DFT results

## C on O's site near the interface of amorphous HfO2 on amorphous InGaZn4O7, 0.2 Å into the amorphous HfO2 from interface 1
TASK results
remark: one site in one model; a metastable level in HSE06; includes a wider rearrangement of the stack; an unsure charge correction; its depth differs with its charge; the same calculation in HSE06 missed its lab check
Fermi level above the amorphous InGaZn4O7 VBM at which charge states +5 and +4 have equal formation energy: 0.43 eV